Q: What does DFT-r2SCAN give for a Te dopant on a B site (Te(B)) in CuBS2 in I-42d (on 1 of 8 sublattice sites)?
A: The average distance from the dopant site to its 4 nearest neighbors is 2.556 Å and the change in average atomic volume is 6.667 %.

Q: What does DFT-r2SCAN give for an Au dopant on a Si site (Au(Si)) in α-quartz SiO2 (8.33% Au substitution)?
A: The average distance from the dopant site to its 4 nearest neighbors is 1.928 Å and the change in average atomic volume is 3.692 %.

Q: What does DFT-r2SCAN give for Br substituting for C (site 3 of 4) in 8H-SiC in P63mc (12.5% Br)?
A: The average distance from the dopant site to its 4 nearest neighbors is 2.870 Å and the change in average atomic volume is 16.70 %.

Task: estimate the DFT-r2SCAN result for a Ga dopant on a Zn site (Ga(Zn)) (site 1 of 3) in Hg2Zn3Se5 in Cm (on 1 of 9 sublattice sites) (remark: doubtful: the k-mesh, or the interpolation on it, may be too coarse).
Answer: average distance from the dopant site to its 4 nearest neighbors 2.532 Å